formula & space group & case & method & remark & result \\
\hline
the reaction CH2C(C)NCHC* → CHC(C)NCHC* + H* on Ni(111) & - & - & harmonic transition-state theory on optB88-vdW//rev-vdW-DF2 & the same calculation in rev-vdW-DF2 missed its lab check on barriers & log10 of the forward rate constant in s⁻¹ (200 °C) 7.0; log10 of the forward rate constant in s⁻¹ (300 °C) 8.1; log10 of the forward rate constant in s⁻¹ (400 °C) 8.9; log10 of the backward rate constant in s⁻¹ (300 °C, per site at unit coverages) 8.3 \\
Cu & Fm-3m & Mg-B pair (Mg on Cu's site and interstitial B), 108-site supercell, 4.07 Å apart, sharing 1 host neighbour, B beside 6 Cu & r2SCAN & - & change in the relaxation volume on pairing 0.5 Å³; largest displacement of a host atom 0.20 Å; Bader charge of Mg 1.53 e; shortest Mg-Cu distance 2.54 Å; displacement of Mg off the lattice site 0.04 Å; Bader charge of B -0.25 e \\
non-crystalline In–Ga–Zn oxide with [In]:[Ga]:[Zn] = 2:2:1 & - & H atom (of a hydroxyl; nearest O at 0.969 and 2.14 Å; its O has In at 2.12 Å (which has 6 O), In at 2.25 Å (4 O), In at 2.43 Å (6 O)) at interstitial H (charge -1; as a hydroxyl; nearest metals Ga at 2.7 Å, In at 2.7 Å, In at 2.8 Å, In at 2.9 Å and In at 3.1 Å) & r2SCAN & such values missed their lab check, which had only other elements; a learned potential made the glass; metals trap two of the electrons, and in HSE06 such forms are almost never as stable as charge +1 & quadrupole coupling C_Q of ²H 0.279 MHz; field-gradient asymmetry η 0.03 \\
initially bare Si(100), with buckled dimers (p(2×2)), after adsorbing 6.8 F per nm² & - & reaction F(g) → F(surface), 1.18 nm² cell & HSE06//r2SCAN+rVV10 & r2SCAN+rVV10 missed its lab check on metals & mean reaction energy (from zero up to this coverage) -5.55 eV \\
4H-silicon carbide & - & C-site P paired with C-site F, 4H polytype, charge 0, on the C site with 4 Si at 1.89 Å, atom: P with 4 Si at 2.15 to 2.27 Å, part of the defect & PBEsol ΔSCF on r2SCAN geometries & such values missed their lab check, which had only other elements & core-level P 2p binding-energy shift (relative to P on Si's site at charge +1) -3.51 eV \\
Ir(111) with 1.0 Br/nm² on the terrace & - & etch step *Ir + *Br → IrBr(g) (the Ir is an adatom, and takes Br from the terrace), periodic surface cell, 1.02 nm² in area & r2SCAN+rVV10 & not checked against measurements; the open-shell product is less sure & overall barrier (largest rise from any state to a later one, desorption included) 5.45 eV \\
reduced-density amorphous InGaZnO4 (ρ = 5.53 g cm⁻³) & - & O atom (bonded to 2 In and 2 Zn; 2.95 Å from the defect) at interstitial H (charge -1; as H on metal; nearest metals In at 1.9 Å, In at 2.0 Å, In at 3.6 Å, In at 3.7 Å and In at 3.7 Å) & LAK on r2SCAN geometries & such values missed their lab check; a learned potential made the glass; usually not the lowest form at this charge & quadrupole coupling C_Q of ¹⁷O 2.68 MHz \\
MoOI2 adsorbed on Mo(110) with an Si precoverage of 14.3 nm⁻² & - & slab area 1.12 × 10⁻¹⁴ cm² per cell & r2SCAN+rVV10//rev-vdW-DF2 & the same calculation in rev-vdW-DF2 missed its lab check on clean surfaces; the surface itself rearranges; an adsorbed state may be short-lived & change in adsorption energy from the clean surface (positive if weaker) 2.62 eV \\
WO3 & P21/c & Pb on W's site & DD-RSH-CAM & this charge state isn't settled & distance from the Pb atom to its nearest neighbour, O (charge -3) 2.01 Å; displacement of the Pb atom from the lattice site (charge -3) 0.12 Å \\
clean (001) face of HfO2 in the monoclinic phase & - & surface Hf atom (bonded to 6 O; 0.9 Å below the adsorbate-free surface's top heavy atom) beside reacted SiH4 (split into SiH3 (on Hf and O) and H (on Hf)), adsorbate coverage of 0.95 per nm² & r2SCAN ΔSCF on r2SCAN+rVV10 geometries & its lab check passed, but had no case like this; the surface is metastable, as it has a lower form; its calibration, in a metal, may not carry over; other products may be lower; less sure for a transition metal in a compound & core-level Hf 4f7/2 binding energy (from the vacuum level of the adsorbate-free surface, calibrated to one measured line) 22.11 eV \\
3C-SiC (F-43m) with Sb on 6.25% of the C sites (3.0×10²¹ cm⁻³) & - & periodic array of neutral dopants, at the undoped r2SCAN lattice, no spin-orbit coupling & HSE06 on r2SCAN geometries & not checked against measurements & number of free electrons per dopant 1; calculated band gap of the undoped host 2.223 eV \\
gas-phase reaction Ag(NMe2) → AgH + MeN=CH2 & - & - & ωB97M-V//PBE0-D3(BJ) & not checked against measurements & activation enthalpy at 298 K (one step) 138.6 kJ/mol; Gibbs energy of activation at 298 K and 1 bar (one step) 136 kJ/mol; Gibbs energy of activation at 500 K and 1 bar (one step) 135 kJ/mol; Gibbs energy of activation at 700 K and 1 bar (one step) 135 kJ/mol \\
tetragonal magnesium fluoride & - & interstitial Si & DD-RSH-CAM & a lower state may be missing; the host's gap may be too wide; this method missed its lab check & transition level above valence band (-3/-4) 13.04 eV; transition level below conduction band (-3/-4) 1.17 eV \\
amorphous Si3N4 with 4.3 NH2 and 4.3 NH per nm² & - & reaction N-H* + Hf(NMe2)4 → N-Hf(NMe2)3* + HNMe2 (Hf(NMe2)4 = tetrakis(dimethylamido)hafnium) at a full inhibitor layer of trichloro(propyl)silane (bound by Si(nPr)Cl3 + H* → SiC3H7Cl2* + HCl; 2.6 per nm²), less one molecule per cell,, 1.16 nm² cell, gas at 10 Pa & transition-state theory on rev-vdW-DF2//r2SCAN+rVV10 & not checked against measurements; its edge-sharing tetrahedra may be unusually reactive; one patch of a glass that a learned potential made; the slab has a lower form; with estimated vibrations & Arrhenius activation energy of the reaction from the adsorbed state (250 °C) 1.33 eV; log10 of the rate constant of the reaction from the adsorbed state in s⁻¹ (250 °C) -4.4; log10 of the reverse rate constant in s⁻¹ (250 °C) 10.5; log10 of the reaction probability per collision (250 °C) -19.1 \\
hydroxylated α-Al2O3(0001), with 15.3 bridging OH per nm² & - & reaction O-SiMe3* + AlMe3 → O-AlMe2* + SiMe4 (inhibitor's displacement; following O-H* + SiMe3(NMe2) → O-SiMe3* + HNMe2; the grafted Si is bonded to one O of the surface), 1.37 nm² cell & ωB97M-V//r2SCAN+rVV10 & not checked against measurements; a higher saddle may lie on the way; other bonds change too & activation barrier (from the adsorbed state) 2.23 eV; transition-state energy (relative to the separated reactants) 1.56 eV; reverse barrier (from the adsorbed products) 3.11 eV; overall barrier (largest rise from any state to a later one, desorption included) 2.23 eV \\
*HCO → *CO + *H over Ru(10-11) & - & - & harmonic transition-state theory on r2SCAN+rVV10//rev-vdW-DF2 & the same calculation in rev-vdW-DF2 missed its lab check on barriers & log10 of the forward rate constant in s⁻¹ (200 °C) 9.5; log10 of the forward rate constant in s⁻¹ (300 °C) 10.3; log10 of the forward rate constant in s⁻¹ (400 °C) 10.8; log10 of the backward rate constant in s⁻¹ (300 °C, per site at unit coverages) 2.1 \\